First-principles data

compound, system, method, remark, "strongest-binding-site segregation energy, relative to the most stable site in bulk W (negative if bound) [eV]"
Mg-decorated Σ3 (111)[1-10] STGB of BCC W, boundary loaded with 1.44 solute atoms per nm², RPBE, the same calculation in r2SCAN missed its lab check, -0.67